single fluorine atom on the (110) face of aluminum / transition-state theory on PBEsol with r²SCAN+rVV10's prefactor (remark: the same calculation in r2SCAN+rVV10 missed its lab check on barriers) / single-path hopping rate in the second most favorable direction at 25 °C 72000 s⁻¹ / single-path hopping rate in the second most favorable direction at 100 °C 2.3e+06 s⁻¹ / single-path hopping rate in the second most favorable direction at 250 °C 1.2e+08 s⁻¹ / single-path hopping rate in the second most favorable direction at 400 °C 1e+09 s⁻¹
hydrolysis of the Si–O bond in the SiO₂ cluster model Si(OH)F₂-OSiH₃ by H2O in aqueous solution, associative pathway in pure water, 6 extra explicit H2O / LC-ωPBE-D3(BJ)/SMD//B3LYP-D4 (remark: this method missed its lab check; the change with temperature is unreliable) / log₁₀(k_TST/s⁻¹) per bond (pure H₂O, 80 °C) 6.5 / log₁₀(k_TST/s⁻¹) per bond (pure H₂O, 160 °C) 6.0
interstitial O near the interface of SiO₂ with Al₀.₂₅Ga₀.₇₅N of either polarity, 0.5 Å into the amorphous SiO2 from interface 2, the N face, (000-1), of Al0.25Ga0.75N against SiO2, bonded to 1 Ga + 1 Si at charge +2, bonded to 1 Ga + 1 Si at charge -2, Fermi level at the VBM of Al0.25Ga0.75N, against O2 molecules / HSE06 (remark: one site in one model; the defect moves or rebonds away from this site; not checked against measurements) / ΔHf (q = +1) -0.92 eV / ΔHf (q = 0) 0.05 eV
(101) facet of SiO₂ in the α-cristobalite phase capped with 4.9 OCH₃ per nm², surface O atom (bonded to Si, and to B of the adsorbate; 1.2 Å below the adsorbate-free surface's top heavy atom) beside reacted BCl3 (split into BCl2 (on O) and CH3Cl (with CH3 from the slab, with no bond to the surface)), surface coverage 0.61 nm⁻² / r²SCAN on r²SCAN+rVV10 geometries (remark: other products may be lower) / Bader charge on O in the ground state -1.61 e / q_Bader(O) with the core hole (hole charge included) -0.92 e
a-InZnO (In:Zn = 1:5), O atom (bonded to 4 Zn at 1.93 to 2.09 Å), no defects, quench #5 / r2SCAN (remark: such values missed their lab check; a learned potential made the glass) / NQCC C_Q for ¹⁷O -2.52 MHz / EFG asymmetry parameter η 0.46
cubic dysprosium oxide, interstitial Ar (Arᵢ) / DD-RSH-CAM (remark: the carriers may be the host's own; a lower state may be missing; a charge may not be stable; the host's gap may be too wide; this method missed its lab check; 4f levels left out) / (-1/-2) charge transition level above the VBM 6.51 eV / (-1/-2) charge transition level below the CBM 0.22 eV
the reaction 5 MoOCl4(g) + 13/3 Si3H8(g) → Mo5Si3(s) + 5 SiCl4(g) + 5 SiO(g) + 52/3 H2(g) / r²SCAN+rVV10//rev-vdW-DF2 (remark: this method missed its lab check, putting depositions too far uphill) / reaction energy without zero-point or thermal corrections -9.05 eV / Gibbs free energy of reaction at 200 °C and 1 bar partial pressure of each gas -19.03 eV / Gibbs free energy of reaction at 300 °C and 1 bar partial pressure of each gas -20.90 eV / Gibbs free energy of reaction at 400 °C and 1 bar partial pressure of each gas -22.79 eV
polar orthorhombic ZrO₂ (Pca2₁) with C on 1.56% of anion sites, charge-compensated by vacancies on 1.56% of O sites, mechanically free Zr₃₂CO₆₂ cell, single-domain switching by way of Pbcm, oxygen traversing the cation layers / r²SCAN+rVV10 / average anion displacement relative to the cations 0.763 Å / path-averaged effective charge of an anion -2.09 e
unsupported 8-cation-layer (011) slab cleaved from ferroelectric o-Hf₀.₅Zr₀.₅O₂ (Pca21), c-axis polarization, plane-by-plane Hf/Zr alternation, top and bottom each with 1 NH in place of O per 37 Å² cell / HSE06 on r²SCAN+rVV10 geometries (remark: not checked against measurements; the bare film is only metastable; it may have no barrier to the lower form; sensitive to the arrangement of H; only metastable) / change in ionization potential relative to the bare film (from the bulk VBM, averaged over both surfaces) -0.11 eV
Si₂Cl₆* dissociation into SiCl₂SiCl₃* and Cl* on the Si-terminated (112) surface of tetragonal MoSi₂ with 12.1 preadsorbed F atoms per nm², 1.24 nm² surface supercell / RPBE//rev-vdW-DF2 (remark: the surface itself rearranges; the layer rearranges into a higher form than its reference, and a lower one may exist; may include a further rebuilding of the surface; the clean surface's value is doubtful; it binds differently on the clean surface) / change in transition-state energy from the clean surface, with both energies relative to the gas 5.21 eV
bare Pt(111), surface Pt atom (bonded to 9 Pt, and to N of the adsorbate; 0.1 Å above the adsorbate-free surface's top heavy atom) beside intact adsorbed NH3, coverage 0.94 per nm² / r²SCAN on r²SCAN+rVV10 geometries / Bader charge on Pt in the ground state 0.13 e / q_Bader(Pt) with the core hole (hole charge included) 0.14 e
scandium trialuminide (Al₃Sc) [No. 221], Bi at the Sc position (BiSc) / optB86b-vdW on r²SCAN geometries (remark: not checked against measurements) / solution energy of Bi relative to bulk Bi and bulk Sc 4.68 eV
[FeCl₂(OH)(H₂O)₂]⁻(aq), trigonal bipyramidal, quintet / ωB97M-V/SMD//B3LYP-D4 with 12 explicit outer waters / net intrinsic atomic orbital charge of the outer-sphere water molecules -0.20 e
m-hafnium oxide, C at the O position neighboring Sr at the Hf position (CO–SrHf), charge -1, spin 1/2, on the O site with 3 Hf at a mean 2.08 Å, about C1 symmetry, nucleus: O with 3 Hf at 2.06 to 2.09 Å, 2.75 Å from the atom with the most spin / DD-PBE0 on HSE06 geometries / Fermi contact hyperfine coupling a_iso of ¹⁷O -14.0 MHz / anisotropic ¹⁷O hyperfine coupling constant b (A∥ = a + 2b) -4.81 MHz / ¹⁷O quadrupole coupling constant 1.00 MHz / Voronoi spin population of the atom 0.031 electrons
α-Al2O3 [R-3c], Au on Al's site, charge +1, spin 1/2, about C1 symmetry, nucleus: O with 3 Al at 1.86 to 2.00 Å and 1 Au at 1.97 Å, 1.97 Å from the atom with the most spin / PBEsol on HSE06 geometries / Fermi contact hyperfine coupling a_iso of ¹⁷O -10.4 MHz / anisotropic ¹⁷O hyperfine coupling constant b (A∥ = a + 2b) -4.91 MHz / ¹⁷O quadrupole coupling constant -7.34 MHz / Voronoi spin population of the atom 0.026 electrons
Al/V co-substituted HfO₂ (monoclinic, P21/c) with cation fractions of 9.38% and 9.38%, respectively, zero pressure, one Hf₂₆Al₃V₃O₆₄ SQS / LDA (remark: not checked against measurements) / min(apc, bpc, cpc) 5.008 Å / median of the three pseudocubic lattice parameters 5.026 Å / pseudocubic long-axis length 5.246 Å
the (20-21)[1-210] symmetric tilt grain boundary in hcp Ru, pulled along its normal at 0 K with the lateral lattice held, 44-site bicrystal 2.7 Å across at its narrowest with boundaries 13 Å apart, 450 eV cutoff / PBEsol (remark: not checked against measurements; usually a few % past an instability) / ideal tensile strength (maximum normal stress) 39.3 GPa
nickel monoaluminide (NiAl) [No. 221], Cr impurity, Δμi ≤ 0 and vacancy E_f ≥ 0 as the only bounds on the rich limits, no limits from other compounds / r2SCAN (remark: this method missed its lab check) / equilibrium Ea for Al-vacancy-assisted diffusion from the ground-state site, Ni-rich 3.21 eV / equilibrium activation energy for diffusion by the Al vacancy mechanism, relative to its most stable site (Al-rich limit) 5.08 eV
Ge,Ce-codoped polar orthorhombic ZrO₂ (Pca2₁) with 6.25% Ge and 6.25% Ce on the cation sites, zero pressure, one Zr₂₈Ge₂Ce₂O₆₄ SQS / LDA (remark: not checked against measurements) / lattice constant a 5.235 Å / lattice parameter b 5.034 Å / unit-cell edge c 5.046 Å
Al(CH₂CHCH₂)Cl₂* → AlCl₂* + CH₂CHCH₂* on Al-terminated Ni₂Al₃(101̄1) / rev-vdW-DF2 (remark: this method puts whole depositions too far uphill) / ΔE_rxn (species adsorbed separately) -0.25 eV
InGaZnO₄ (amorphous, surface OH: 6.9 nm⁻²), band of the Al-O stretch of OH bonded to Al and In (2 modes per cell) at the reacting site before the step O-H* + O-AlMe2* → (O)2AlMe* + CH4 (earlier: AlMe3 monomer binds at O-H and loses Me as CH4), 1.2 nm² supercell / r²SCAN+rVV10 (remark: such values missed their lab check in r2SCAN+rVV10; one small patch, and a learned potential made the glass; noisy force constants) / ω_harm (lowest mode of the band) 516 1/cm / upper end of the band's harmonic frequency range 546 1/cm / harmonic infrared absorption frequency for surface-normal polarisation 543 1/cm / harmonic vibrational frequency (E ∥ surface) 521 1/cm
encounter complex in the gas-phase protolytic reaction of Sn(CH₃)₃F with HF yielding Sn(CH₃)₂F₂ and CH₄, total electron spin 0 / ωB97X-D3(BJ) / S − S(separated reactants) at 298 K and 1 bar -118.4 J/(mol K) / Hirshfeld fragment charge (first reactant) 0.11 e
a-GaZnO (Ga:Zn = 5:1), O atom (bonded to 3 Ga; 3.43 Å from the defect) at an O vacancy (charge +2; the missing O was bonded to 3 Ga; nearest metals Ga at 2.3 Å, Ga at 2.3 Å, Ga at 2.9 Å, Ga at 3.0 Å and Zn at 3.3 Å) / HSE06 on r²SCAN geometries (remark: such values missed their lab check; a learned potential made the glass; includes a lasting rearrangement of the glass) / NQCC C_Q for ¹⁷O 6.83 MHz
triniobium aluminide (Nb₃Al) [No. 223], unsupported (111) film with a thickness of 1.09 nm, made, 15-layer slab, Al-terminated on both sides / PBEsol on rescaled r²SCAN geometries (remark: this method missed its lab check on elements' work functions) / WF 4.01 eV